DFT results

- Na$_3$Mg$_2$BiO$_6$ (sodium magnesium bismuth oxide) (C2/m): HSE06 calculated gap between filled and empty levels 3.572 eV
- Ga6Al4As3NP6 (C2): PET-OMAD-S (machine-learned potential) bulk modulus 81 GPa